Computed values

the reaction RhO(EtCp)* → RhO* + (EtCp)* on Rh(111) by rev-vdW-DF2 (remark: this method missed its lab check; DFT didn't follow the whole path) → reaction barrier measured from the adsorbed reactant 0.85 eV
Pd1 Sc1 (Pm-3m) by r2SCAN (remark: not checked against measurements) → Sc s-orbital share of the PDOS at E_F 10 %, Sc p contribution to the projected density of states at the Fermi level 5 %, percentage Sc d character of the projected density of states at the Fermi level 53 %, Pd s-orbital share of the PDOS at E_F 5 %, Pd p contribution to the projected density of states at the Fermi level 8 %, percentage Pd d character of the projected density of states at the Fermi level 18 %
free-standing (110) slab of tetragonal (P42/nmc) HfO2 with 12 cation layers, Miller indices referred to a 3.6 × 3.6 × 5.2 Å cell, clean surface by r2SCAN+rVV10 (remark: the same calculation in HSE06 missed its lab check; it may have no barrier to the lower form; only metastable; the k-mesh can miss a band edge) → ionization energy from the bulk VBM averaged over both surfaces 8.24 eV
the gas-phase reaction MoCl5(NHMe2) → MoCl5 + HNMe2 by a collision-limit estimate on PBE0-D3(BJ) (remark: not checked against measurements) → log10 of the upper-bound first-order rate constant (s⁻¹) in the high-pressure limit at 200 °C 6.7, log10 of the upper-bound first-order rate constant (s⁻¹) in the high-pressure limit at 300 °C 8.8, log10 of the upper-bound first-order rate constant (s⁻¹) in the high-pressure limit at 400 °C 10.3
second transition state in the aqueous cleavage of the Si-N bond of Si(CH3)3-NHSiH3 (a cluster model of SiCN) by acid hydrolysis with H3O⁺, 3 further explicit waters, etchant at 1 mol/L, associative path; at this point: Si-N breaks by ωB97M-V/SMD//B3LYP-D4 → Si–N(leaving group) Wiberg bond index 0.16, intrinsic atomic orbital partial charge on the central silicon atom 1.51 e, intrinsic atomic orbital (IAO) charge of the departing nitrogen -0.98 e
a free-standing (111) film of 8 cation layers cut from polar orthorhombic (Pca21) Hf0.5Zr0.5O2, polar axis c, Hf and Zr in alternate planes, with 4 × (O replaced by 2 F) on each face per 45 Å² cell by r2SCAN+rVV10 (remark: not checked against measurements) → relative change in interlayer spacing from the bulk value for cation layers 1 and 2 (layer 1 at the positive face of the polarisation) 7.0 %, relative change in interlayer spacing from the bulk value for cation layers 2 and 3 (layer 1 at the positive face of the polarisation) 0.1 %, relative change in interlayer spacing from the bulk value for cation layers 3 and 4 (layer 1 at the positive face of the polarisation) 0.4 %, relative change in interlayer spacing from the bulk value for cation layers 4 and 5 (layer 1 at the positive face of the polarisation) 0.5 %, relative change in interlayer spacing from the bulk value for cation layers 5 and 6 (layer 1 at the positive face of the polarisation) 0.6 %, relative change in interlayer spacing from the bulk value for cation layers 6 and 7 (layer 1 at the positive face of the polarisation) 1.2 %
reaction CHF2Cl⁺(g) → CHF2(g) + Cl⁺(g) by ωB97M-V//ωB97X-D3(BJ) (remark: not checked against measurements; may be wrong, to judge by measurements) → dissociation energy at 0 K 4.82 eV
the gas-phase dissociative electron attachment e⁻ + AlPhCl2 → AlCl2⁻ + Ph by B2GP-PLYP-D3(BJ)//ωB97X-D3(BJ) (remark: not checked against measurements) → thermochemical threshold E_th(0 K) 1.83 eV
thermal ALD of CoAl on Al/Co-terminated CoAl(110) from Co(iPr-amd)2, then AlI3, then H2, doses: 10 Pa for 2 s then 100 Pa for 10 s then 100 Pa for 10 s, with 5 s purges, iPr-amd: N,N'-diisopropylacetamidinate by a mean-field microkinetic model on optB88-vdW//rev-vdW-DF2 (worse than guessing on published processes) (remark: this model missed its lab check; the precursor already loosens a ligand as it lands; the model has no sink for the precursor's carbon, so any that stays limits growth; self-limited growth) → net growth per cycle of aluminum at a deposition temperature of 400 °C 0.57 atoms/nm², net growth per cycle of cobalt at a deposition temperature of 400 °C 0.57 atoms/nm²
a-Al2O3 slab with 7.2 surface OH per nm², reaction O-H* + MoCl5 → O-MoCl4* + HCl at a full inhibitor layer of methanethiol (bound by MeSH + OH* → CH3S* + H2O; 4.5 per nm²), less one molecule per cell,, supercell area 1.11 nm², p_gas = 10 Pa by transition-state theory on HSE06-D3(BJ)//r2SCAN+rVV10 (remark: not checked against measurements; an unconfirmed saddle; one patch of a glass that a learned potential made; the slab has a lower form; with estimated vibrations) → log10 of the rate constant from the adsorbed state in s⁻¹ at 400 °C -3.4
Pd_6 cluster on the clean W-terminated WC(0001) surface, lowest in energy among the heaped or upright isomers by r2SCAN+rVV10 → smallest Pd-Pd separation within the cluster 2.58 Å, shortest distance to a surface W atom 2.59 Å, net Bader charge of the cluster -2.47 e, μ_spin(cluster), Hirshfeld 0.0 μB, E_adh (vs. isolated cluster at its as-adsorbed geometry, positive if bound) 17.55 eV
gaseous FeCp2, name: bis(cyclopentadienyl)iron by PBE0-D3(BJ)//ωB97X-D3(BJ) (remark: not checked against measurements; the ion is at best metastable) → AEA 0.01 eV, vertical detachment energy (VDE) of the anion 0.59 eV
ScAl7N8 (Cm), P on Sc's site, an ordered alloy by r2SCAN → Bader charge of the P atom in charge state +2 3.48 e, Bader charge of the P atom in charge state 0 1.96 e
free-standing monolayer 2H-MoS2 by dielectric-dependent range-separated hybrid r2SCAN (remark: such values missed their lab check) → E_VBM − E_vac -6.66 eV
a-Si2N2O, reaction Si-N + HBr → Si-Br + H-N of one molecule with one Si-N bond, cleavage of one 1.73 Å bond selected for a low-lying TS, attacked Si coordinated to 1 O and 3 N, departing N to 3 Si at 93° and 156° relative to the cleaved bond by r2SCAN+rVV10 (remark: a learned potential made the glass; the attacked bond doesn't fully break) → calculated cell bandgap at the Γ point after the reaction 3.32 eV
amorphous InGaZnO4, O atom (bonded to 2 In and 1 Ga; 2.96 Å from the defect) at an O vacancy (charge 0; the missing O was bonded to 2 Ga and 1 Zn; nearest metals Ga at 1.4 Å, Ga at 1.5 Å, Zn at 2.8 Å, In at 2.9 Å and In at 3.4 Å) by LAK on r2SCAN geometries (remark: such values missed their lab check; a learned potential made the glass; includes a lasting rearrangement of the glass) → oxygen-17 quadrupolar coupling C_Q 5.02 MHz
a-SiO2, one Kr atom, single-cell bottleneck in a ring containing 9 silicon and 9 oxygen atoms, center-to-nearest-atom distance 2.18 Å in the pristine glass, closest approach 2.70 Å between Kr and O by rev-vdW-DF2 on r2SCAN+rVV10 geometries (remark: not checked against measurements; a learned potential made the glass) → activation energy for permeation, from the gas phase to the top of the easiest path through the glass 1.75 eV, diffusion activation energy E_D (maximum along the most favourable pathway through the glass, measured from the most stable site) 2.11 eV
Pca2₁ HfO2 with 6.25% Y on cation sites, compensated by vacancies on 1.56% of O sites, (001) epitaxial film, -2% biaxial strain, alloy modeled by one Hf30Y2O63 SQS by HSE06 on r2SCAN+rVV10 geometries (remark: not checked against measurements) → calculated band gap (counting any defect levels) 4.92 eV
dissociation of adsorbed CH2C(O)CHC(CH2)O into adsorbed CH2CCHC(CH2)O and O on Mo(111) by r2SCAN+rVV10//rev-vdW-DF2 (remark: not checked against measurements) → reaction energy at infinite separation of the adsorbed species -0.90 eV
dissociation of adsorbed CH2C(N)CHO into adsorbed CH2C(N)CO and H on Cu(111) by rev-vdW-DF2 (remark: not checked against measurements) → reaction energy at infinite separation of the adsorbed species 0.89 eV
orthorhombic Hf0.5Zr0.5O2 film between (001)-oriented tungsten electrodes, with 6.0 extra oxygen atoms per square nanometer, O atom (bonded to 2 W at 2.10 to 2.23 Å and 2 Hf at 2.19 to 2.40 Å; 1.6 Å into the orthorhombic Hf0.5Zr0.5O2 from the electrode's outer plane that the polarization points away from) in a stack by PBEsol ΔSCF on r2SCAN geometries (remark: atoms' shifts narrowly missed their lab check; one small model of the interface; the stack has a lower, rebuilt form; the oxide's binding energies are probably too high) → O 1s XPS peak position in binding energy (E_F = 0, calibrated to one measured peak) 530.43 eV
otherwise H-covered Si(110), reaction Si2H5* + H* → SiH2* + SiH4(g) (elimination from an adsorbed fragment; the group's SiH3 leaves with the other site's H, and its Si atom bonds to that site) at two bonded surface atoms (Si-Si2H5 and Si-H), 1.25 nm² cell by transition-state theory on rev-vdW-DF2//r2SCAN+rVV10 (remark: not checked against measurements; a lower path may exist) → log10 of the barrier-crossing rate constant (k in s⁻¹) at 400 °C -6.9, log10 of the barrier-crossing rate constant (k in s⁻¹) at 600 °C -2.3, log10 of the barrier-crossing rate constant (k in s⁻¹) at 800 °C 0.6, log10 of the barrier-crossing rate constant (k in s⁻¹) at 1000 °C 2.6
B/P co-doped amorphous silica (3 B and 2 P per 14 Si, Si28B6P4O75 supercell), reaction Si-O + NH3 → Si-NH2 + H-O of one molecule with one Si-O bond, one site selected for low TS energy, d(Si–O) = 1.63 Å, ∠Si–O–P = 151°, attacked Si with 4 O neighbors, leaving O with 1 P and 1 Si by r2SCAN on r2SCAN+rVV10 geometries (remark: not checked against measurements; the glass is a bond-switching model) → energy of the unreacted molecule adjacent to the bond vs. the isolated molecule and guest-free glass -0.30 eV
amorphous ternary oxide containing indium and zinc in a mole ratio of 1 to 1, H that isn't a hydroxyl's at interstitial H (charge 0; with a neutral H atom or a hole on O) by HSE06 on r2SCAN geometries (remark: a learned potential made the glass; such forms are almost never the stable ones; most sites ionize in HSE06) → mean ¹H Fermi contact hyperfine coupling across 10 sites 793 MHz, A_iso(¹H) (min. of 10 sites) 615 MHz, highest ¹H isotropic hyperfine coupling A_iso among 10 sites 920 MHz, 1σ spread in A_iso(¹H) across 10 sites 109 MHz
Ga1 N1, Li_Ga, most stable geometry for each charge state by HSE06 (remark: not checked against measurements) → relaxation volume for q = -2, E_F at the VBM 1.7 Å3, relaxation volume (charge state -2, electron reservoir at the CBM) -10.5 Å3, strain derivative of the defect formation energy, dE_f/dε, for biaxial tension in the (001) plane, q = -2, E_F at the VBM 3 meV/%, strain derivative of the defect formation energy under uniaxial tension along [100], charge state -2, Fermi level at the VBM 1 meV/%
monoclinic ZrO2, Hg_Zr, total magnetic moment 1 μB for q = +1 and 0 μB for q = 0, metastable configuration at q = +1 by r2SCAN (remark: the host also self-traps holes; such energies were too low in their lab check) → E_opt (vertical), hole photoionization to the valence band from charge +1 1.32 eV
bare Ru(0001) versus amorphous SiO2 with 4.1 OH per nm², initial uptake of RuO4 after the inhibitor 2,2,6,6-tetramethyl-3,5-heptanedione (enol) (100 Pa; a full layer wherever it stays), precursor at 10 Pa by transition-state theory on r2SCAN+rVV10 (no better than guessing on published processes) (remark: this method missed its lab check on sticking probabilities; first steps on ideal surfaces, not a film's selectivity; one patch of a glass that a learned potential made; the slab has a lower form; this approach missed its lab check on selectivity; uptake on Ru(0001) is rough; uptake on SiO2 may be too low) → log10(R_Ru(0001)/R_SiO2) for uptake at 250 °C 5.8
NiCp2 adsorbed on Ni/Si-terminated NiSi(111) precovered with 1.3 (Cp) per nm², supercell area of 1.54 nm² by rev-vdW-DF2 → shortest C–Si bond length between adsorbate and surface 1.98 Å, maximum Ni–C bond distance in the adsorbate 2.17 Å, max. C-C bond length (adsorbate) 1.58 Å
Pca2₁ Hf0.5Zr0.5O2 with 6.25% Gd on cation sites and 3.12% F on anion sites, relaxed lattice parameters and positions (zero stress), one Hf15Zr15Gd2O62F2 SQS, no configurational averaging by r2SCAN (remark: not checked against measurements) → polycrystalline bulk modulus in the Hill approximation 206 GPa, G_H 106 GPa
Pca2₁ HfO2 with 12.5% Sc on cation sites and 6.25% F on anion sites, relaxed lattice parameters and positions (zero stress), one Hf28Sc4O60F4 SQS, no configurational averaging by r2SCAN+rVV10 → average Born effective charge of Sc 3.94 e, average Born effective charge of Hf 5.14 e, average Born effective charge of O -2.56 e, average Born effective charge of F -1.53 e
pair of neutral Ga and Xe atoms in vacuum, different orbitals for different spins, lowest state found by scalar-relativistic ωB97M-V (remark: unlike r2SCAN's) → N↑ − N↓ at 0.7 Å separation 1
Si-O bond breaking by HCl(aq) in SiO2 modeled as a Si(OSiH3)2F-OSiH3 cluster, 3 more waters included explicitly, 1 mol dm⁻³ etchant with its components already associated, proceeds associatively by PBE0-D3(BJ)/SMD//B3LYP-D4 (remark: this method missed its lab check) → Gibbs free energy barrier at 25 °C (largest rise from the reactants or any preceding minimum) 97.2 kJ mol⁻¹, common logarithm of the transition-state theory (TST) rate per bond per second with 1 molar pre-associated etchant at 25 °C -4.2